Simulation summary

HSEsol run on monoclinic Ge1 Rb2 S1 Te2 (C2/m, monoclinic) finished: calculated band gap = 2.23 eV
HSE06 run on tetragonal lithium strontium vanadium oxide (LiSrVO4) (I-4, tetragonal) finished: calculated band gap = 5.27 eV
HSE06 run on trigonal rubidium lutetium chloride (Rb3Lu2Cl9) (P-3m1, trigonal) finished: calculated band gap = 6.12 eV
r²SCAN+U run on NaMnO2 (P21/c) finished: calculated band gap = 2.53 eV
HSE06 run on monoclinic Ge1 O6 Ti2 (C2, monoclinic) finished: calculated band gap = 5.06 eV
HSE06 run on tetragonal mercury aluminum telluride (HgAl2Te4) (I-4, tetragonal) finished: calculated band gap = 1.92 eV
HSE06 run on Si3N2H3Cl7 (Cm) finished: calculated band gap = 6.97 eV
HSE06 run on rhombohedral yttrium iodide (YI9) (R-3c, rhombohedral) finished: calculated band gap = 2.27 eV
HSE06 run on trigonal Ge1 I2 Sb1 (P-3m1, trigonal) finished: calculated band gap = 0.61 eV
HSE06 run on cubic Ba-Zn-Pb compound Ba2ZnPb (Fm-3m, cubic) finished: calculated band gap = 0.00 eV
HSE06 run on hexagonal potassium cadmium phosphide (KCdP) (P63/mmc, hexagonal) finished: calculated band gap = 1.03 eV
HSEsol run on Sr2ZnO2Br2 (I4/mmm) finished: calculated band gap = 3.22 eV